Calculations on an O atom (bonded to 1 In and 2 Ga; 3.60 Å from the defect) at interstitial H (charge -1; as H on metal; nearest metals Ga at 1.7 Å, In at 1.9 Å, Ga at 3.0 Å, Ga at 3.3 Å and In at 3.3 Å) in amorphous indium gallium oxide with an atomic In:Ga ratio of 1:2 with LAK on r2SCAN geometries (remark: such values missed their lab check; a learned potential made the glass; usually not the lowest form at this charge) yield a quadrupole coupling C_Q of ¹⁷O of 4.25 MHz.
Calculations on outward diffusion of H at the Si/Ti-terminated C54-TiSi2(131) surface (axes a < b < c, 1.4 H atoms/nm², from its most stable site up to 2.15 Å deep to that on the surface) with r2SCAN+rVV10 on rescaled rev-vdW-DF2 geometries (remark: not checked against measurements) yield an overall barrier (without zero-point energy) of 0.21 eV.
Calculations on an isolated Sn adatom on a 1T-PtS2 monolayer with transition-state theory on rev-vdW-DF2 with r2SCAN+rVV10's prefactor (remark: the same calculation in r2SCAN+rVV10 missed its lab check on barriers) yield a rate per path of hopping in the easiest direction (25 °C) of 1.2e+11 s⁻¹.
With r2SCAN+rVV10 with HSE06 band edges, we obtain for the W interstitial (W_i) in monoclinic As2Se3 (P2_1/c, monoclinic) (growth conditions chosen to minimise the dopant's formation energy, W chemical potential -1.38 eV referenced to the element) (remark: a lower state may be missing; not checked against measurements) a formation energy with Fermi level at valence band top (charge -3) of 8.59 eV and a formation energy with Fermi level at valence band top (charge -4) of 10.76 eV.
Calculations on Cl loss from MoOCl4* to give MoOCl3* and Cl* on the Si-terminated (112) facet of tetragonal-phase MoSi2 already carrying 7.3 H adatoms per nm² (surface cell area 1.24 nm²) with r2SCAN+rVV10//rev-vdW-DF2 (remark: the same calculation in rev-vdW-DF2 missed its lab check on clean surfaces' barriers; the saddle has no imaginary mode on a rigid slab; the surface itself rearranges; the layer rearranges into a higher form than its reference, and a lower one may exist; any barrier to entering the layer is left out) yield an energy of the transition state relative to the gas-phase reactant of -2.43 eV.
Calculations on Al(CH3)2F(a) → Al(CH3)F(a) + CH3(a) on the platinum (111) surface with harmonic transition-state theory on rev-vdW-DF2 (remark: this method missed its lab check on barriers; further bonds break past the saddle) yield a log10 of the reaction probability per collision from the gas (300 °C) of 0.0.
Calculations on a single Cu adatom on monolayer h-BN under 3% of biaxial tension with GGA-PBEsol (remark: the same calculation in r2SCAN+rVV10 missed its lab check on barriers) yield a hopping diffusion barrier in the easiest direction of 0.127 eV.
With r2SCAN+rVV10, we obtain for a single F adatom on Ag(110) a distance to the nearest Ag atom (at the easiest hop's saddle) of 2.35 Å, a height above the clean surface's outermost atom (at the easiest hop's saddle) of 0.91 Å, a Bader charge (at the easiest hop's saddle) of -0.75 e and a magnitude of its Hirshfeld spin moment (at the easiest hop's saddle) of 0.00 μB.
Calculations on a surface Zn atom (bonded to 4 O; 1.2 Å below the adsorbate-free surface's top heavy atom) beside intact adsorbed trisilylamine on hydroxylated (0001) surface of wurtzite ZnO with 5.6 bridging OH groups per nm² (adsorbed at an areal density of 0.92/nm²) with r2SCAN+rVV10 (remark: the slab has an unscreened polarization field; at best metastable, as a reacted form is lower; a bond of the surface opens) yield a shortest bond length Zn-O of 1.97 Å and a longest bond length Zn-O of 2.17 Å.
With RPBE//rev-vdW-DF2, we obtain for the reaction Pt(CH3)3(Cp)* → Pt(CH2)(CH3)2(Cp)* + H* on Si-terminated PtSi(011) (axes b < a < c) precovered with 17.7 Pt per nm² (surface cell area 1.58 nm²) (remark: the barrier may be far too high, as the path may not begin at the reactant's lowest pose; it binds differently on the clean surface) an energy of the transition state less that on the clean surface, both relative to the gas of -0.88 eV.
Calculations on an O atom (neighbours Ga at 1.85 Å (which has 3 O), Zn at 1.97 Å (4 O), Zn at 2.02 Å (4 O), Zn at 2.26 Å (5 O); 2.92 Å from the defect) at an O vacancy with one H 3.4 Å away (charge 0; as H on metal; the missing O was bonded to 1 Ga and 3 Zn; the metals nearest to the vacant site are Ga at 1.6 Å, Zn at 1.9 Å, Zn at 2.4 Å, Zn at 2.5 Å and Zn at 3.3 Å) in amorphous gallium zinc oxide with an atomic Ga:Zn ratio of 1:5 with LAK on r2SCAN geometries (remark: not checked against measurements; a learned potential made the glass; the structure isn't a minimum in HSE06; this form is never the stable one in HSE06) yield an isotropic ¹⁷O hyperfine coupling of -30.7 MHz, a principal ¹⁷O hyperfine value (smallest in size) of -16.2 MHz, a principal ¹⁷O hyperfine value (middle in size) of -16.7 MHz and a principal ¹⁷O hyperfine value (largest in size) of -59.3 MHz.
With transition-state theory with Eckart tunneling on r2SCAN-D4//ωB97X-D3(BJ), we obtain for the gas-phase Rh(hfac)(CO) + HCl oxidative addition yielding RhH(hfac)Cl(CO) (hfac: hexafluoroacetylacetonate) (remark: the same calculation in ωB97M-V missed its lab check on rates; in ωB97M-V at 300 °C it's limited by collisions, so only an upper bound; overstated, as the saddle lies below the reactants; may be far slower at low pressure) a log10 of the rate constant in cm³ molecule⁻¹ s⁻¹ (100 °C, high-pressure limit) of -9.4, a log10 of the rate constant in cm³ molecule⁻¹ s⁻¹ (200 °C, high-pressure limit) of -9.4, a log10 of the rate constant in cm³ molecule⁻¹ s⁻¹ (300 °C, high-pressure limit) of -9.3 and a log10 of the rate constant in cm³ molecule⁻¹ s⁻¹ (400 °C, high-pressure limit) of -9.3.
Calculations on one extra Nb atom in Ti2CN (I4_1/amd, tetragonal) (ordered alloy, replacing one Ti, which is displaced (kick-out)) with r²SCAN yield a Bader charge of Nb of 1.89 e, a magnetic moment of Nb of 0 μB, a relaxation volume of 25.0 Å³, a shortest Nb-C distance of 2.13 Å and a shortest Nb-N distance of 2.16 Å.
With HSE, we obtain for zinc adatom on a free-standing trigonal-prismatic (2H) MoS2 monolayer (remark: such values missed their lab check) a transition level above valence band (+1/0) of 0.36 eV, a transition level below conduction band (+1/0) of 1.87 eV and a transition level relative to the vacuum level (+1/0) of -6.02 eV.
Calculations on a single Fe adatom on Zr(0001) with r2SCAN+rVV10 (remark: this method missed its lab check on barriers; the adatom is metastable, as it's lower once it enters or rearranges the surface; functionals disagree on its spin; the slab's magnetism may be an artefact) yield a hopping diffusion barrier in the easiest direction of 0.128 eV.
With r2SCAN+rVV10, we obtain for the reaction La-O + NH3 → La-NH2 + H-O of one molecule with one La-O bond in La2Si2O7 glass (at a typical 2.43 Å La–O bond (attacked La with CN = 8 to O, leaving O bound to 1 Si + 2 La, angles 108° and 157° to the bond), initial state with the molecule next to it) (remark: a learned potential made the glass; other bonds change too) a distance from the attacked La to the leaving O of 4.14 Å, a distance from the attacked La to the molecule's N of 3.09 Å, a distance from the molecule's N to the transferred H of 1.04 Å and a distance from the leaving O to the transferred H of 1.77 Å.